First-principles data

A Zn–N defect pair (Zn_Al–N_O) in alpha-alumina (charge 0, spin 1, about C1 symmetry, nucleus: O with 4 Al at 1.86 to 1.99 Å, 2.61 Å from the atom with the most spin) was studied in r²SCAN on HSE06 geometries (remark: in a test radical the isotropic part was over 25% off the all-electron value), where its isotropic ¹⁷O hyperfine coupling a equals -6.78 MHz and its axial ¹⁷O hyperfine coupling b (A∥ = a + 2b) equals -4.83 MHz.

Within PBEsol on HSE06 geometries, Sc on Hf's site next to Sc on Hf's site in monoclinic HfO2 (P21/c) (charge -1, spin 1/2, about C1 symmetry, nucleus: O with 2 Hf at 2.01 to 2.03 Å and 1 Sc at 2.15 Å, 2.77 Å from the atom with the most spin) (remark: this charge is never the stable one) is found to have an isotropic ¹⁷O hyperfine coupling a of -2.36 MHz, an axial ¹⁷O hyperfine coupling b (A∥ = a + 2b) of -7.75 MHz, a quadrupole coupling eQVzz/h of ¹⁷O of 0.93 MHz and a net spin on the atom (in its Voronoi cell) of 0.049 electrons.

A Ge–F defect pair (Ge_Zr–F_O) in baddeleyite (zirconia) (charge 0, spin 1/2, on the O site with 3 Zr at a mean 2.09 Å, about C1 symmetry, nucleus: O with 3 Zr at 2.11 to 2.19 Å, 2.43 Å from the atom with the most spin) was studied in HSE06 (remark: this charge is never the stable one), where its isotropic ¹⁷O hyperfine coupling a equals -33.2 MHz, its axial ¹⁷O hyperfine coupling b (A∥ = a + 2b) equals -7.68 MHz, its quadrupole coupling eQVzz/h of ¹⁷O equals -0.32 MHz, its field-gradient asymmetry η equals 0.74, its net spin on the atom (in its Voronoi cell) equals 0.057 electrons and its net s spin on the atom (in its PAW sphere) equals 0.004 electrons.

Within HSE06, an Y–Ta defect pair (Y_Hf–Ta_Hf) in HZO (HfZrO4) (No. 7) (polar orthorhombic phase, Hf and Zr in alternate (001) planes, charge +1, spin 1/2, about C1 symmetry, nucleus: O with 2 Hf at 2.12 to 2.21 Å, 1 Zr at 2.28 Å and 1 O at 2.33 Å, with the most spin) (remark: a lower, rearranged state exists) is found to have an isotropic ¹⁷O hyperfine coupling a of -55.1 MHz, an axial ¹⁷O hyperfine coupling b (A∥ = a + 2b) of -89.5 MHz, a quadrupole coupling eQVzz/h of ¹⁷O of -9.00 MHz, a field-gradient asymmetry η of 0.04, a net spin on the atom (in its Voronoi cell) of 0.566 electrons and a net s spin on the atom (in its PAW sphere) of 0.011 electrons.

A Li–C defect pair (Li_i–C_O) in monoclinic gallium oxide (charge 0, spin 1/2, on the O site with 4 Ga at a mean 2.01 Å, about C1 symmetry, nucleus: O with 4 Ga at 1.87 to 2.12 Å, 3.09 Å from the atom with the most spin) was studied in HSE06 (remark: this charge is never the stable one), where its isotropic ¹⁷O hyperfine coupling a equals -18.3 MHz, its axial ¹⁷O hyperfine coupling b (A∥ = a + 2b) equals -6.44 MHz, its quadrupole coupling eQVzz/h of ¹⁷O equals -2.40 MHz, its field-gradient asymmetry η equals 0.09, its net spin on the atom (in its Voronoi cell) equals 0.039 electrons and its net s spin on the atom (in its PAW sphere) equals 0.002 electrons.